r²SCAN gives Ga₈La₃ [Immm, No. 71] a number of 4p electrons per gallium atom in filled states of 2.1 and a barycentre of the filled part of the Ga 4p band referenced to the Fermi energy of -3.02 eV.
r²SCAN gives TiNiPdIn [F-43m] a real part of the dielectric function at 633 nm of 5.0 and an imaginary relative permittivity (2nk) at 633 nm of 21.
r2SCAN+rVV10 predicts that BrCl₂CsEu [P4/mbm, No. 127] has an electron effective mass for density of states calculations of 0.75 m_e, a CB effective density of states at 300 K of 1.6e+19 cm^-3, an energy of the next same-spin conduction band above the lowest conduction band of 0.00 eV, an energy distance to the bottom of the conduction band of opposite spin of 0.19 eV, a valence-band hole effective mass of 16 m_e and an effective hole mass for density of states calculations of 13 m_e.
r2SCAN+rVV10 gives Cl₄CuLi [P2₁/c, No. 14] a lithium electric field gradient (Vzz) of -0.041 ×10²¹ V/m², a quadrupole asymmetry parameter for lithium of 0.97, a magnitude of the Li quadrupole coupling constant of 0.040 MHz, a highest Li NQR frequency of 0.023 MHz, a copper electric field gradient (Vzz) of -15.6 ×10²¹ V/m² and a quadrupole asymmetry parameter for copper of 0.01.